DFT results

r²SCAN run on ZnSnSb2 (I-42d), (110) surface finished: r2SCAN-calculated energy of nondissociative adsorption of CH₄ = -0.07 eV
HSEsol run on tetragonal Zn₇Sn₈BiAs₁₆ (I4̄) finished: theoretical density = 5.68 g/cm^3, E_compound − E_competing phases = 68 meV/atom
r²SCAN run on 6H-perovskite Ba₃CoIr₂O₉ (101̄0) finished: E_ads(H) from r2SCAN = -1.219 eV, energy of adsorption of CO (r²SCAN meta-GGA) = -1.00 eV, r2SCAN adsorption energy of H relative to that of CO = -0.22 eV
HSE06 run on rhombohedral BiInSe₃ (R3̄m) finished: calculated minimum direct band gap = 0.88 eV
r2SCAN+U run on Li2NiMnTi2O8 (C2/m) finished: first-step weight loss due to O₂ release = 3.2 %
HSE06 run on triclinic Zn₃Ni₃₆RhO₄₀ (P1̄) finished: formation energy = -1.44 eV/atom
r²SCAN run on Sc4As3 (I-43d), (332) surface finished: γ_surf = 1.26 J/m^2
DD-r2SCANH with spin-orbit coupling run on scheelite-type calcium molybdate finished: lowest direct band-to-band transition energy minus band gap in DD-r2SCANH = 0.00 eV
r2SCAN+rVV10 run on La3InTe6 (Cmc21) finished: formation energy = -1.48 eV/atom
r²SCAN run on beta-silicon nitride (101̄0) (remark: may be polar) finished: γ_surf = 2.71 J/m^2; vs observed: Si3N4 (phase not stated): mean surface energy = 1.8 J/m² (clean powder surface)
r²SCAN run on tetragonal Ta₆MoFe (I4/mmm) finished: formation energy = -0.05 eV/atom
RPA, on RPBE's structures run on orthorhombic Y₂Rh₂Zn (001) (Immm) finished: RPA adsorption energy of O = -2.16 eV